Simulation summary

Crystal, Space group, Case, Method, Donor ionization energy [eV], Dopant's acceptor transition level relative to the VBM [eV], Depth of the defect's deepest level from the nearer band edge [eV]
SrPo, Fm-3m, Na on Sr's site, "r²SCAN+rVV10, against HSE06's band edges", 2.21, 0.11, 0.11